Calculated properties

According to PBEsol, a (11-20) slab of C1 Si3 (R3m) (9.9 Å film) has a work function of 4.75 eV.